First-principles data

Within DFT (r2SCAN), Mg3CdZn2Se6 [P3m1] is found to have an E_form of -1.13 eV per atom.
Within r²SCAN+D3(BJ), In3GaSe3S [R3m] is found to have an E_form of -0.67 eV per atom.
CaMgAsCl [R-3m] was studied in DFT (r2SCAN) (remark: doubtful: it includes the strain energy of another functional's geometry), where its E_form equals -1.71 eV per atom.
Cu2ZnBr4 [P-42m] was studied in PET-OMAD-S (machine-learned potential), where its E_form equals -0.61 eV per atom.
SnGe7 [I-42m] was studied in optPBE-vdW (remark: doubtful: it includes the strain energy of another functional's geometry), where its E_form equals 0.03 eV per atom.
Within DFT (LDA), NaHI2 [I4/mcm] (remark: doubtful: it includes the strain energy of another functional's geometry) is found to have an E_form of -0.88 eV per atom.
Within DFT-PBEsol, LaRu2GeAs [I4mm] is found to have an E_form of -0.76 eV per atom.
CuAgWS4 [I222] was studied in DFT (LDA), where its E_form equals -0.46 eV per atom.
Within HSE06+D3(BJ), InSnS3 [P-31m] is found to have an E_form of -0.55 eV per atom.
Zn3CdO2S2 [C2] was studied in MACE-MPA-0+D3(BJ) (machine-learned potential), where its E_form equals -1.10 eV per atom.
Au2NiSn [P4/mmm] was studied in MACE-MPA-0 (machine-learned potential), where its E_form equals 0.00 eV per atom.
Within MS2, SrMgPCl [P3m1] is found to have an E_form of -1.59 eV per atom.
Within DFT (LDA), CaRh3SiGe [P-6m2] is found to have an E_form of -0.83 eV per atom.
Cu2CdSnSe2S2 [Fmm2] was studied in r²SCAN+D3(BJ)+SOC, where its E_form equals -0.50 eV per atom.
B19 VPt was studied in DFT (LDA), where its E_form equals -0.57 eV per atom.
Within N12, TaGeP [P4/nmm] is found to have an E_form of -0.61 eV per atom.